Calculated properties

[PET-MAD-S 1.6 (machine-learned potential)] Ga2BaSeSTe2 in #40: enthalpy of formation = -1.14 eV atom⁻¹
[PBEsol] PtBa2I in #11: enthalpy of formation = -1.18 eV atom⁻¹
[r2SCAN+SOC] ZrPdGa in P-6m2: enthalpy of formation = -0.76 eV atom⁻¹
[LAK] Cu3MgB in #221: enthalpy of formation = 0.10 eV atom⁻¹
[r2SCAN] Ti2SnS3Se3 in P3m1 (remark: doubtful: it includes the strain energy of another functional's geometry): enthalpy of formation = -1.06 eV atom⁻¹
[WC] GaZnAuSr in #160 (remark: doubtful: it includes the strain energy of another functional's geometry): enthalpy of formation = -0.46 eV atom⁻¹
[AM05] Cd3PClI2 in #6: enthalpy of formation = -0.52 eV atom⁻¹
[MACE-MPA-0+D3(BJ) (machine-learned potential)] ZnCsP in #187: enthalpy of formation = -0.40 eV atom⁻¹